Computed values

Crystal & Space group & System & Functional & Remark & Result \\
\hline
MgZnO2 & P3m1 & +1.6% uniaxial strain along [0001], other dimensions held & PBE & - & lowest optical-branch frequency at the BZ center (negative for an imaginary mode) 127.9 cm⁻¹; mean high-frequency relative permittivity 3.788 \\
CoZrP2 & P4/nmm & - & r²SCAN & - & lowest optical-branch frequency at the BZ center (negative for an imaginary mode) 94.31 cm⁻¹ \\
BAl$_3$P$_2$As$_2$ & P3m1, trigonal & - & optB88-vdW & - & lowest optical-branch frequency at the BZ center (negative for an imaginary mode) 68.92 cm⁻¹ \\
intermetallic Y$_2$Tl$_5$In & I4/mmm, tetragonal & - & MACE-MPA-0 (machine-learned potential) & - & lowest optical-branch frequency at the BZ center (negative for an imaginary mode) 32.92 cm⁻¹ \\
barium zirconium tin oxide (Ba$_2$ZrSnO$_6$) & Fm$\bar{3}$m, cubic & constrained to the Ba$_2$TiSnO$_6$ lattice & PBE & - & lowest optical-branch frequency at the BZ center (negative for an imaginary mode) 41.20 cm⁻¹; mean high-frequency relative permittivity 4.561; directionally averaged long-wavelength refractive index 2.136; double refraction (n$_e$ − n$_o$) 0.000 \\
CuAu-ordered In$_{0.5}$Ga$_{0.5}$Sb & P$\bar{4}$m2, tetragonal & - & PBE & - & lowest optical-branch frequency at the BZ center (negative for an imaginary mode) 44.12 cm⁻¹ \\
intermetallic Pd$_2$Zn$_3$ & P4/mmm, tetragonal & - & PET-OMat-S (machine-learned potential) & - & lowest optical-branch frequency at the BZ center (negative for an imaginary mode) 44.52 cm⁻¹ \\
ordered Ge$_{0.25}$Si$_{0.75}$ & P3m1, trigonal & - & SevenNet-l3i5 (machine-learned potential) & - & lowest optical-branch frequency at the BZ center (negative for an imaginary mode) 108.4 cm⁻¹ \\
NbAs & I41md & on the lattice of NbP & PBEsol & - & lowest optical-branch frequency at the BZ center (negative for an imaginary mode) 162.2 cm⁻¹ \\
strontium zirconium titanium oxide (Sr$_2$ZrTiO$_6$) & Amm2, orthorhombic & - & rigid-ion Morse (force field) & doubtful & lowest optical-branch frequency at the BZ center (negative for an imaginary mode) 93.20 cm⁻¹ \\
Hf$_2$Si$_3$N$_5$ & I4/mmm, tetragonal & - & PET-OMat-S (machine-learned potential) & - & lowest optical-branch frequency at the BZ center (negative for an imaginary mode) -313.6 cm⁻¹ \\
tungsten niobium oxide (WNbO$_4$) & P2$_1$/c, monoclinic & - & MACE-MPA-0 (machine-learned potential) & doubtful: it relaxed to a cell whose proportions differ from the given one's by over 8% & lowest optical-branch frequency at the BZ center (negative for an imaginary mode) -80.33 cm⁻¹ \\
wurtzite cadmium selenide & P6$_3$mc, hexagonal & [0001] axis strained uniaxially by -2% & rev-vdW-DF2 & - & lowest optical-branch frequency at the BZ center (negative for an imaginary mode) 36.08 cm⁻¹ \\
ordered Sn$_{0.5}$Ge$_{0.25}$Si$_{0.25}$ & P$\bar{4}$m2, tetragonal & (001) plane strained biaxially by -0.5% & PET-OMat-S (machine-learned potential) & - & lowest optical-branch frequency at the BZ center (negative for an imaginary mode) 54.74 cm⁻¹ \\
intermetallic LaCu$_2$ & P6/mmm, hexagonal & - & PBEsol & - & lowest optical-branch frequency at the BZ center (negative for an imaginary mode) 122.3 cm⁻¹ \\
TaSTe & F$\bar{4}$3m, cubic & - & PBE & - & lowest optical-branch frequency at the BZ center (negative for an imaginary mode) 68.73 cm⁻¹ \\
Cr2Bi & I4/mmm & - & PBEsol & doubtful & lowest optical-branch frequency at the BZ center (negative for an imaginary mode) -102.8 cm⁻¹ \\
AgCrSe$_2$ (silver chromium diselenide) & R3m, rhombohedral & (0001) plane strained biaxially by +0.5% & CHGNet 0.3.0 (machine-learned potential) & - & lowest optical-branch frequency at the BZ center (negative for an imaginary mode) -35.88 cm⁻¹ \\
intermetallic Fe$_2$PtNi & Pmmm, orthorhombic & - & SevenNet-0 (machine-learned potential) & - & lowest optical-branch frequency at the BZ center (negative for an imaginary mode) 83.49 cm⁻¹ \\
cadmium scandium oxide (CdSc$_2$O$_4$) & I$\bar{4}$, tetragonal & - & SevenNet-l3i5 (machine-learned potential) & - & lowest optical-branch frequency at the BZ center (negative for an imaginary mode) 120.0 cm⁻¹ \\
SiP2O7 & P63/m & +3% biaxial strain in the (0001) plane, other dimensions held & SevenNet-0 (machine-learned potential) & - & lowest optical-branch frequency at the BZ center (negative for an imaginary mode) 76.56 cm⁻¹ \\
magnesium lead titanium oxide (MgPbTi$_2$O$_6$) & I4mm, tetragonal & - & MACE-MPA-0 (machine-learned potential) & - & lowest optical-branch frequency at the BZ center (negative for an imaginary mode) -39.08 cm⁻¹ \\
Na$_2$SO & P31m, trigonal & - & MACE-MPA-0 (machine-learned potential) & - & lowest optical-branch frequency at the BZ center (negative for an imaginary mode) 47.45 cm⁻¹ \\
Ca$_2$NH (calcium nitride hydride) & P$\bar{3}$m1, trigonal & [0001] axis strained uniaxially by -3% & PBEsol & - & lowest optical-branch frequency at the BZ center (negative for an imaginary mode) 186.9 cm⁻¹; mean high-frequency relative permittivity 5.774 \\